DFT results

When the reaction [C4H12NSi]H* + Ru(EtCp)2 → [C4H12NSi]Ru(EtCp)* + EtCpH (Ru(EtCp)2 = bis(ethylcyclopentadienyl)ruthenium) at a full inhibitor layer of bis(dimethylamino)dimethylsilane (bound by SiMe2(NMe2)2 + 2 H* → SiC4H13N* + C2H7N; 2.0 per nm²) on amorphous WO3 slab with a surface OH density of 4.1 per nm², modeling the native oxide on tungsten (1.46 nm² surface unit cell) is calculated with rev-vdW-DF2//r2SCAN+rVV10 (remark: not checked against measurements; a structure isn't fully relaxed; from a constrained structure, not a true saddle; one patch of a glass that a learned potential made), the transition-state energy (relative to the separated reactants) is 3.99 eV and the activation barrier (from the adsorbed state) is 4.69 eV.